Computed values

MgZn7S4Se4 (P1), Hg substituting for Zn (site 2 of 7), 1 in 14 by evGW0@r2SCAN => calculated largest Eg near the Fermi energy 2.679 eV, calculated energy of the lowest unoccupied state relative to the highest occupied state 2.679 eV
Mg3Rh3Ge (R-3m), Zn substituting for Mg, 1 in 12 by optB88-vdW (remark: doubtful: it includes the strain energy of another functional's geometry) => energy of substitution 0.05 eV
MoZr2Hf2C5 (R3m, #160), neutral V_Zr defect (site 2 of 2), supercell of 30 atoms by MS-B86bl => mean density of states in a window of roughly ±0.4 eV centred on EF 0.389 states/eV per atom
Pb5Mg2S5Se2 (Cm, #8), P_S defect (site 5 of 5), 1 of 15 replaced by r2SCAN+rVV10 => energy of substitution 2.37 eV
HfVO4 (P21/c), (001) surface, 14.6 Å film by HSE => calculated electronic band gap 1.03 eV
TaLi7O6 (R3, #146), Re_Ta defect, 1 of 4 replaced by HSEsol => calculated largest Eg near the Fermi energy 2.187 eV, calculated energy of the lowest unoccupied state relative to the highest occupied state 1.679 eV, net spin magnetic moment per cell 2 μ_B, largest atomic spin magnetic moment 1.109 μ_B
Pd3CrTi4(110) surface (P4/mmm, #123), 8.3 Å thick film by r²SCAN => net magnetic moment μ 0.48 μB per atom
TaNbRh6Co6Al2 (Imm2) by GGA-PBEsol => E_form -0.29 eV/atom